{"compound": "tetragonal Ti2W2Ru", "space_group": "I4/mmm", "method": "r2SCAN meta-GGA", "remark": "without LO-TO splitting", "maximum zone-center phonon frequency (no LO-TO splitting) [cm^-1]": 343}
{"compound": "cubic ScIrSn", "space_group": "F-43m", "method": "GGA-PBEsol", "remark": "without LO-TO splitting", "maximum zone-center phonon frequency (no LO-TO splitting) [cm^-1]": 220}
{"compound": "ZrCuSiAs-type LaZnAsO", "space_group": "P4/nmm", "method": "optB88-vdW+U", "remark": "without LO-TO splitting", "maximum zone-center phonon frequency (no LO-TO splitting) [cm^-1]": 423}
{"compound": "tetragonal WRu2Cu", "space_group": "P4/mmm", "method": "GGA-PBEsol", "θ_D from the mean sound velocity [K]": 376.0}
{"compound": "rhombohedral ordered In0.5Al0.5P0.75As0.25", "space_group": "R3m", "system": "under biaxial strain of +1.5% in the (0001) plane", "method": "r2SCAN meta-GGA", "calculated VBM–CBM gap [eV]": 1.31}
{"compound": "orthorhombic Nb3CuAu2Zn6", "space_group": "Cmmm", "method": "r2SCAN+SOC", "V/N [Å³ per atom]": 15.2}
{"compound": "cubic Li3Bi", "space_group": "Fm-3m", "method": "GGA-PBEsol", "Γ-point frequency of the computational cell's topmost phonon branch [cm^-1]": 371.6}
{"compound": "rhombohedral aluminium monotelluride (AlTe)", "space_group": "R-3m", "method": "r2SCAN+D3(BJ)", "lowest ω_opt(Γ) (< 0 if imaginary) [cm^-1]": 51.56, "⟨ε_∞⟩": 7.037, "directionally averaged lattice thermal conductivity κ_L at 300 K [W/(m·K)]": 11.84, "lattice contribution to the thermal conductivity normal to the c axis at 300 K [W/(m·K)]": 17.04, "κ_L,c(300 K) [W/(m·K)]": 1.443, "average lattice thermal conductivity of the isotopically pure crystal at 300 K [W/(m·K)]": 12.80}
{"compound": "rhombohedral Sc2SbS", "space_group": "R-3m", "method": "HSE06 hybrid DFT", "calculated VBM–CBM gap [eV]": 0.00}
{"compound": "CaCdOSe", "space_group": "P63mc", "method": "r2SCAN meta-GGA", "theoretical density [g/cc]": 4.893, "mean distance to the closest neighbouring atom [Å]": 2.311, "lattice parameter a [Å]": 3.935, "c-axis length [Å]": 12.53, "mean distance d_avg of the 3 nearest atoms from the Ca site [Å]": 2.364}
{"compound": "trigonal GaAl2AsN2", "space_group": "P3m1", "method": "r2SCAN meta-GGA", "enthalpy of formation [eV atom⁻¹]": -0.74}
{"compound": "trigonal LuMn2Sb2", "space_group": "P-3m1", "method": "WC", "DOS within ~0.2 eV of E_F [states/eV per atom]": 0.686, "maximum spin magnetic moment on a single atom [μ_B]": 3.385}